SiH4 adsorbate on the unpassivated Ta-terminated θ-TaN(0001) surface (coverage 1.12 per nm², intact) was studied in RPBE (remark: the surface is metastable, as it has a lower form; at best metastable, as a reacted form is lower in r2SCAN+rVV10), where its shortest bond from adsorbate Si to surface Ta equals 2.58 Å. Within LAK on r2SCAN geometries, a Zn atom (bonded to 4 O at 1.89 to 2.19 Å) in a-InZnO (In:Zn = 1:3) (defect-free, quenched sample 2) (remark: such values missed their lab check; a learned potential made the glass) is found to have a quadrupole coupling C_Q of ⁶⁷Zn of 29.1 MHz. the reaction cyclo[CCHCHCHCH]* → CHCHCHCCH* on Si-terminated MnP-type RhSi(011) (axes b < a < c) was studied in harmonic transition-state theory on rev-vdW-DF2 (remark: this method missed its lab check on barriers), where its log10 of the forward rate constant in s⁻¹ (200 °C) equals -1.7, its log10 of the forward rate constant in s⁻¹ (300 °C) equals 0.9, its log10 of the forward rate constant in s⁻¹ (400 °C) equals 2.7 and its log10 of the backward rate constant in s⁻¹ (300 °C) equals 6.3. gaseous WO2Br2⁺ (doublet, cation of: dibromodioxotungsten) was studied in ωB97X-D3(BJ), where its O-W-O angle equals 101 degrees. Within ωB97X-D3(BJ), the product complex (PC) for the ligand exchange MoCl4(g) + AlH(CH3)2(g) → MoHCl3(g) + Al(CH3)2Cl(g) (triplet) is found to have a Al-Cl distance (bond that the reaction forms) of 2.25 Å and a Al-Cl Mayer bond order (bond that the reaction forms) of 0.67. W3CoB3 (space group Cmcm) (r2SCAN structure, axes a < b < c) was studied in hybrid DFT (HSE06), where its ballistic conductance per area (across the (111) plane) equals 0.371 ×10¹⁵ S/m². Within transition-state theory on r2SCAN+rVV10, the reaction O-H* + RuCp2 → O-Ru(C5H5)* + CpH (RuCp2 = bis(cyclopentadienyl)ruthenium) at a full inhibitor layer of butylphosphonic acid (bound by BuPO3H2 + OH* → PC4H10O3* + H2O; 3.4 per nm²), less one molecule per cell, on amorphous SiO2 with 4.1 OH per nm² (1.45 nm² cell, gas at 10 Pa) (remark: not checked against measurements; an unconfirmed saddle; one patch of a glass that a learned potential made; the slab has a lower form; with estimated vibrations) is found to have a log10 of the prefactor of the reaction from the adsorbed state in s⁻¹ (250 °C) of 11.6 and a log10 of the rate constant of the reaction from the adsorbed state in s⁻¹ (250 °C) of -10.2. Sb_W defect in a free-standing 2H-WSe2 monolayer was studied in r2SCAN+rVV10 + spin-orbit coupling (remark: such values missed their lab check), where its transition level above valence band (-1/-2) equals 1.86 eV, its transition level below conduction band (-1/-2) equals -0.45 eV and its transition level relative to the vacuum level (-1/-2) equals -3.23 eV. Within r2SCAN-D4//ωB97X-D3(BJ), the product complex of the gas-phase reaction Hf(N(CH3)2)4 + Si(NH2)4 → Hf(NHSi(NH2)3)(N(CH3)2)3 + HN(CH3)2 (singlet; second reactant: a molecular model of an amino group; surface modeled: silicon nitride) (remark: not checked against measurements) is found to have an enthalpy at 298 K relative to the separated reactants of -96.3 kJ/mol. The I–vacancy complex in copper (space group Fm-3m) (vacancies in equilibrium, under 1 bar of I2, if no compound forms) was studied in r2SCAN+rVV10 on rescaled r2SCAN geometries (remark: not checked against measurements), where its log10 of the solubility in I atoms per host atom (100 °C) equals -43.2, its log10 of the solubility in I atoms per host atom (400 °C) equals -26.0 and its log10 of the solubility in I atoms per host atom (800 °C) equals -18.0. A Hf atom (bonded to 6 O at 1.94 to 2.27 Å; 3.5 Å from the defect's centre; 1.2 Å into the amorphous HfO2 from the interface) at interstitial H (charge +1; 4.6 Å into the amorphous HfO2 from the interface) in a stack of amorphous HfO2 film on amorphous SiO2 was studied in PBEsol ΔSCF on HSE06 geometries (remark: atoms' shifts narrowly missed their lab check; one small model of the interface; the frozen core made Hf's shifts 21% too large in test molecules), where its core-level Hf 4f binding-energy shift (relative to the same atom without the defect) equals 0.25 eV, its initial-state part of the Hf 4f shift (relative to the same atom without the defect) equals 0.24 eV and its final-state (screening) part of the Hf 4f shift (relative to the same atom without the defect) equals 0.01 eV. Within r2SCAN+rVV10, the reaction [C2H3O2]* + Mo(cht)(CO)3 → [C2H3O2]Mo(cht)(CO)2* + CO (Mo(cht)(CO)3 = tricarbonyl(cycloheptatriene)molybdenum) at a full inhibitor layer of acetic acid (bound by AcOH + NH2* → C2H3O2* + NH3; 4.3 per nm²) on a-Si3N4 with an areal density of 4.3 per nm² for NH2 and 4.3 per nm² for NH (1.16 nm² cell) (remark: not checked against measurements; its edge-sharing tetrahedra may be unusually reactive; one patch of a glass that a learned potential made; the slab has a lower form) is found to have a reaction energy (from the separated reactants to the adsorbed products) of 0.60 eV and a reaction energy (from the separated reactants to the separated products) of 0.80 eV. the isolated neutral Cd–Pt diatomic system (lowest electronic state found, relative to the separate atoms) was studied in scalar-relativistic PBE0 (remark: not checked against measurements; lacks spin-orbit coupling, which matters here), where its interaction energy (1.1 Å apart) equals 189.1 eV, its interaction energy (1.2 Å apart) equals 122.6 eV, its interaction energy (1.3 Å apart) equals 79.53 eV, its interaction energy (1.4 Å apart) equals 51.49 eV, its interaction energy (1.5 Å apart) equals 33.05 eV and its interaction energy (1.6 Å apart) equals 20.80 eV. Within transition-state theory on rev-vdW-DF2//r2SCAN+rVV10, MoCl5 adsorbed on a full inhibitor layer of aniline (bound by aniline → C6H6N* + H*; 4.5 per nm²), less one molecule per cell, on bare C54-phase TiSi2(001) (1.57 nm² cell) (remark: not checked against measurements; the slab has a lower form; with estimated vibrations) is found to have a Arrhenius activation energy of molecular desorption (400 °C) of 1.80 eV, a log10 of the rate constant of molecular desorption in s⁻¹ (250 °C) of 2.0, a log10 of the rate constant of molecular desorption in s⁻¹ (400 °C) of 5.9 and a log10 of the rate constant of molecular desorption in s⁻¹ (550 °C) of 8.3. Within ωB97M-V/SMD//B3LYP-D4, the aqueous reaction HF + [Si(OH)3(OGa(OH)3)]⁻ → Si(OH)4 + [GaF(OH)3]⁻ (undissociated molecules at 1 mol/L in pure water, no explicit solvent) (remark: checked against only a few measurements; the continuum hydrates HF too weakly; continuum solvation is poor at so high a charge) is found to have a Gibbs energy of reaction at 25 °C of -33.8 kJ/mol and an electronic energy of reaction of -15.7 kJ/mol. V(Ga)-V(O) in IGZO (space group P2/m) (with its cations ordered, in its lowest form at each charge) was studied in hybrid DFT (HSE06) (remark: the supercell may bias an open shell's anisotropy; not checked against measurements), where its lowest principal value of the elastic dipole (positive if it expands the crystal) (charge 0) equals 2.0 eV, its middle principal value of the elastic dipole (positive if it expands the crystal) (charge 0) equals 6.5 eV and its highest principal value of the elastic dipole (positive if it expands the crystal) (charge 0) equals 8.1 eV. Within DLPNO-CCSD(T)/CBS//B3LYP-D4 plus ωB97M-V/SMD solvation, the aqueous cleavage of the B-O bond of [B(OH)F2-OSiH3]⁻ (a cluster model of borosilicate glass) by HF with H3O⁺ (3 further explicit waters, etchant at 1 mol/L, its parts already together, dissociative path) (remark: this method missed its lab check) is found to have a Gibbs energy of the reactant complex relative to the separated reactants (25 °C) of -4.5 kJ/mol, a Gibbs energy of the first transition state relative to the separated reactants (B-O breaks and 2 H transfers, 25 °C) of 34.0 kJ/mol, a Gibbs energy of the intermediate relative to the separated reactants (with the bond broken and nothing in its place, 25 °C) of 29.7 kJ/mol and a Gibbs energy of the product complex relative to the separated reactants (25 °C) of -22.3 kJ/mol. Cl on O's site in amorphous In-Ga-Zn oxide (In:Ga:Zn = 3:1:1) (mean over sites) was studied in DFT (r2SCAN) (remark: a learned potential made the glass; not checked against measurements), where its reaction energy of filling the O vacancy (negative if favourable) (from ½Cl2, charge 0 when empty and +1 when filled, Fermi level at the conduction band minimum) equals -2.38 eV and its reaction energy of filling the O vacancy (negative if favourable) (from ½Cl2, charge +2 when empty and +1 when filled, Fermi level at the conduction band minimum) equals -1.64 eV. The reaction [C6H6N]* + Ru(tmm)(CO)3 → [C6H6N]Ru(tmm)(CO)2* + CO (Ru(tmm)(CO)3 = tricarbonyl(trimethylenemethane)ruthenium) at a full inhibitor layer of aniline (bound by aniline + OH* → C6H6N* + H2O; 4.5 per nm²), less one molecule per cell, on amorphous Al2O3 with 7.2 OH per nm² (1.11 nm² cell) was studied in HSE06-D3(BJ)//r2SCAN+rVV10 (remark: not checked against measurements; one patch of a glass that a learned potential made; the slab has a lower form), where its reaction energy (from the separated reactants to the adsorbed products) equals 0.92 eV and its reaction energy (from the separated reactants to the separated products) equals 1.07 eV. Within DD-RSH-CAM, a Mo(i) center in baddeleyite (zirconia) (remark: a lower state may be missing; this method missed its lab check on levels) is found to have a zero phonon line (hole capture at charge +2) of 3.49 eV, a relaxation energy (hole capture at charge +2) of 1.47 eV, a mean phonon energy (hole capture at charge +2) of 49 meV, a classical barrier to nonradiative capture (hole capture at charge +2) of 0.70 eV, an emission peak if radiative (hole capture at charge +2) of 2.02 eV and an emission width at 300 K (hole capture at charge +2) of 0.73 eV. Within r2SCAN+rVV10, an inhibitor layer of ethanethiol (bound by EtSH → C2H5S* + ½ H2) on clean (110) facet of W (1.48 nm² cell) (remark: this method missed its lab check on layers' densities and losses) is found to have a reaction energy per added molecule (from 0 to 0.7 per nm²) of -2.71 eV, a reaction energy per added molecule (from 0.7 to 1.3 per nm²) of -2.73 eV, a reaction energy per added molecule (from 1.3 to 2 per nm²) of -2.67 eV, a reaction energy per added molecule (from 2 to 2.7 per nm²) of -2.67 eV, a reaction energy per added molecule (from 2.7 to 4 per nm²) of -2.51 eV and a reaction energy per added molecule (from 4 to 4.7 per nm²) of -2.30 eV. The etch step (*Si)2(*SiF)Si• + CHF3(g) → (*Si)2(*SiF)SiF + CHF2(g) (the dangling bond taking F from CHF3) on Si(100)-(2×1):F with one F on each dimer atom (1.18 nm² cell) was studied in RPBE//r2SCAN+rVV10 (remark: r2SCAN+rVV10 missed its lab check on barriers; its electronic state is in doubt; semilocal DFT tends to lower or remove radicals' barriers), where its activation barrier (from the adsorbed state) equals 0.94 eV, its transition-state energy (relative to the separated reactants) equals 1.12 eV, its reverse barrier (from the adsorbed products) equals 1.13 eV and its overall barrier (largest rise from any state to a later one, desorption included) equals 1.12 eV. Within r2SCAN on HSE06 geometries, N(O)-H(i) in cubic indium oxide (charge +1, spin 1/2, about C1 symmetry, nucleus: In with 5 O at 2.15 to 2.23 Å and 1 N at 2.19 Å, 2.19 Å from the atom with the most spin) (remark: this charge is never the stable one; the isotropic part lacks core polarization) is found to have an isotropic ¹¹⁵In hyperfine coupling a of -168 MHz and an axial ¹¹⁵In hyperfine coupling b (A∥ = a + 2b) of -1.01 MHz. Ir(C2H4)* → Ir* + C2H4* on the Ir(111) surface was studied in rev-vdW-DF2 (remark: this method missed its lab check), where its activation barrier from the adsorbed reactant equals 1.09 eV.